DFT results

- C6H8O2N2S in P-1, P_{S}: r²SCAN+rVV10, against HSE06's band edges ionization energy of the deepest defect level, measured from the nearer band edge 1.63 eV, donor level below the CBM 1.63 eV, acceptor ionisation energy (E_A − E_V) 3.31 eV, classical capture barrier 7.53 eV, photon energy at the acceptor emission maximum 3.01 eV
- Al10O19Si2 in Pm, Cl_{i}: r²SCAN, against HSE06's band edges ionization energy of the deepest defect level, measured from the nearer band edge 1.88 eV, acceptor ionisation energy (E_A − E_V) 1.88 eV
- Cs3NdO3 in C2/m, N_{O}: r²SCAN+rVV10, against HSE06's band edges (remark: 4f levels left out) ionization energy of the deepest defect level, measured from the nearer band edge 1.20 eV, donor level below the CBM 3.16 eV, dopant acceptor ionization energy E_A − E_V 2.12 eV
- Cu3I3P4S3 in Pnma, H_{i}: r²SCAN+rVV10, against HSE06's band edges ionization energy of the deepest defect level, measured from the nearer band edge 1.10 eV, donor level below the CBM 1.59 eV, acceptor ionisation energy (E_A − E_V) 1.10 eV
- As4S3 in Pnma, P_{S}: r²SCAN+rVV10, against HSE06's band edges (remark: relaxed again to a volume 9% larger than its try's) ionization energy of the deepest defect level, measured from the nearer band edge 1.35 eV, donor level below the CBM 2.30 eV, acceptor ionisation energy (E_A − E_V) 1.36 eV, classical capture barrier 1.91 eV, photon energy at the acceptor emission maximum 1.18 eV
- InO in I4/mmm, Cd on In's site: r²SCAN, against HSE06's band edges ionization energy of the deepest defect level, measured from the nearer band edge 0.70 eV, dopant acceptor ionization energy E_A − E_V 0.70 eV
- Mg2Te3Zn in Cc, H_{i}: r²SCAN+rVV10, against HSE06's band edges ionization energy of the deepest defect level, measured from the nearer band edge 1.20 eV, donor level below the CBM 1.73 eV, acceptor ionisation energy (E_A − E_V) 1.20 eV, formation energy of interstitial H⁺ with the Fermi level at the valence band maximum 0.80 eV
- (CH4)8(CS2) in C2, B on C's site: r²SCAN+rVV10, against HSE06's band edges ionization energy of the deepest defect level, measured from the nearer band edge 2.23 eV, acceptor ionisation energy (E_A − E_V) 2.32 eV, classical capture barrier 11.89 eV, photon energy at the acceptor emission maximum 2.21 eV
- Cd4TeSe3 in Pmm2, Na on Cd's site: r²SCAN+rVV10, against HSE06's band edges ionization energy of the deepest defect level, measured from the nearer band edge 0.35 eV, dopant acceptor ionization energy E_A − E_V 0.35 eV
- monoclinic Cu2GeS3 in Cc, Ga on Ge's site: a hydrogen-like model (on r²SCAN's band mass) (remark: a hydrogen-like estimate) ionization energy of the deepest defect level, measured from the nearer band edge 0.06 eV, dopant acceptor ionization energy E_A − E_V 0.06 eV
- AgK5O2S in P4/mmm, N_{O}: r²SCAN+rVV10, against HSE06's band edges ionization energy of the deepest defect level, measured from the nearer band edge 0.84 eV, donor level below the CBM 2.09 eV, acceptor ionisation energy (E_A − E_V) 2.30 eV
- CuNbO3 in C2/m, N on O's site: r²SCAN, against HSE06's band edges ionization energy of the deepest defect level, measured from the nearer band edge 0.42 eV, acceptor ionisation energy (E_A − E_V) 0.42 eV
- Be5Sb2Te4 in C2221, interstitial H: r²SCAN+rVV10, against HSE06's band edges ionization energy of the deepest defect level, measured from the nearer band edge 0.88 eV, donor level below the CBM 1.15 eV, acceptor ionisation energy (E_A − E_V) 0.88 eV, formation energy of interstitial H⁺ with the Fermi level at the valence band maximum 0.95 eV
- HoOPZn in P6_3mc, H_{i}: a hydrogen-like model (on r²SCAN's band mass) (remark: a hydrogen-like estimate; 4f levels left out) ionization energy of the deepest defect level, measured from the nearer band edge 0.03 eV, acceptor ionisation energy (E_A − E_V) 0.03 eV
- SiI3 in Pnma, interstitial H: r²SCAN+rVV10, against HSE06's band edges ionization energy of the deepest defect level, measured from the nearer band edge 1.66 eV, donor level below the CBM 1.99 eV, acceptor ionisation energy (E_A − E_V) 1.66 eV, formation energy of interstitial H⁺ with the Fermi level at the valence band maximum 0.60 eV
- Al5Ga3O16Zn4 in R32, Au_{i}: r²SCAN, against HSE06's band edges ionization energy of the deepest defect level, measured from the nearer band edge 1.17 eV
- weberite-type La3O7Ta, Ca_{La}: r²SCAN, against HSE06's band edges ionization energy of the deepest defect level, measured from the nearer band edge 0.96 eV, acceptor ionisation energy (E_A − E_V) 0.96 eV
- AgCdInSe3 in Cm, interstitial H: a hydrogen-like model (on r²SCAN+rVV10's band mass) (remark: a hydrogen-like estimate) ionization energy of the deepest defect level, measured from the nearer band edge 0.01 eV, donor level below the CBM 0.01 eV
- C2CuN3 in Cmcm, B_{C}: r²SCAN+rVV10, against HSE06's band edges ionization energy of the deepest defect level, measured from the nearer band edge 1.66 eV, donor level below the CBM 2.77 eV, dopant acceptor ionization energy E_A − E_V 1.66 eV
- Li4O5U in I4/m, Va_{O}: r²SCAN, against HSE06's band edges ionization energy of the deepest defect level, measured from the nearer band edge 1.89 eV
- Ag3PSe4 in Pmn2_1, As_{Se}: r²SCAN, against HSE06's band edges ionization energy of the deepest defect level, measured from the nearer band edge 0.54 eV, dopant acceptor ionization energy E_A − E_V 0.86 eV
- BaO2Sn in P2_1/c, In_{Sn}: r²SCAN, against HSE06's band edges ionization energy of the deepest defect level, measured from the nearer band edge 0.92 eV, acceptor ionisation energy (E_A − E_V) 0.92 eV, classical capture barrier 0.17 eV, photon energy at the acceptor emission maximum 0.67 eV